When the reaction N-H* + HfCp(OMe)3 → N-Hf(C5H5)(OMe)2* + MeOH (HfCp(OMe)3 = (cyclopentadienyl)trimethoxohafnium) at a full inhibitor layer of acetylacetone (enol) (bound by Hacac + NH2* → C5H7O2* + NH3; 3.4 per nm²) on amorphous Si3N4 with 4.3 NH2 and 4.3 NH per nm² (1.16 nm² cell) is calculated with r²SCAN+rVV10 (remark: not checked against measurements; from a constrained structure, not a true saddle; its edge-sharing tetrahedra may be unusually reactive; one patch of a glass that a learned potential made; the slab has a lower form), the energy of the transition state with respect to the separated reactants is 3.57 eV, the activation energy from the adsorbed state is 4.44 eV and the inhibitor-induced shift in transition-state energy (inhibited minus uninhibited surface, each at its best site) is 4.19 eV.